Computed values

CrVBO5 (space group C2/c, no. 15); r²SCAN; lead of the best altermagnetic order over the best other: -5.5 meV per magnetic atom
Cu2PdO3 (space group C2/c, no. 15); r2SCAN+U; lead of the best altermagnetic order over the best other: -2.9 meV per magnetic atom
Cu3O2F2 (space group P21/c); r2SCAN+U+rVV10; lead of the best altermagnetic order over the best other: -4.1 meV per magnetic atom
CuMoO3 (space group C2/c, no. 15); r2SCAN+U; lead of the best altermagnetic order over the best other: -233.7 meV per magnetic atom
Mn2CrO6 (space group P42/mnm, no. 136); r2SCAN+U; lead of the best altermagnetic order over the best other: -4.8 meV per magnetic atom
FeF3 (space group Fd-3m); r2SCAN+U; lead of the best altermagnetic order over the best other: 0.0 meV per magnetic atom
FeRuO4 (space group P21/c, no. 14); r²SCAN; lead of the best altermagnetic order over the best other: -2.8 meV per magnetic atom
FeMoO4 (space group P2/c, no. 13); r2SCAN+U; lead of the best altermagnetic order over the best other: -9.1 meV per magnetic atom
CsCeMnCl7 (space group P42/mmc, no. 131); r2SCAN+U; lead of the best altermagnetic order over the best other: -0.7 meV per magnetic atom
MnVO3 (space group Cc, no. 9); r2SCAN+U; lead of the best altermagnetic order over the best other: -11.6 meV per magnetic atom
SrMnN (space group Cmcm, no. 63); r²SCAN; lead of the best altermagnetic order over the best other: -10.0 meV per magnetic atom
SrMn2Co2Ge3 (space group P4mm, no. 99); r²SCAN; lead of the best altermagnetic order over the best other: -4.3 meV per magnetic atom
Ni2PtO4 (space group Pbam, no. 55); r2SCAN+U; lead of the best altermagnetic order over the best other: -0.8 meV per magnetic atom
MgTi14O25 (space group P1, no. 1); r2SCAN+U; lead of the best altermagnetic order over the best other: -0.5 meV per magnetic atom
MnVO4 (space group Cm, no. 8); r2SCAN+U; lead of the best altermagnetic order over the best other: -48.8 meV per magnetic atom
Fe3Ti2SiO10 (space group P1); r2SCAN+U; lead of the best altermagnetic order over the best other: -6.9 meV per magnetic atom
Na6NiO4 (space group Cmc21); r2SCAN+U; lead of the best altermagnetic order over the best other: 0.0 meV per magnetic atom
LuNiO3 (space group P21/c, no. 14); r2SCAN+U; lead of the best altermagnetic order over the best other: -24.2 meV per magnetic atom
VO2 (space group Pmn21, no. 31); r2SCAN+U; lead of the best altermagnetic order over the best other: -29.3 meV per magnetic atom
Mg4Mo2O9 (space group C2/c, no. 15); r2SCAN+U; lead of the best altermagnetic order over the best other: -5.6 meV per magnetic atom
CuO (space group C2/c, no. 15); r2SCAN+U; lead of the best altermagnetic order over the best other: -6.4 meV per magnetic atom
LaLuV2O6 (space group P21); r2SCAN+U; lead of the best altermagnetic order over the best other: -2.2 meV per magnetic atom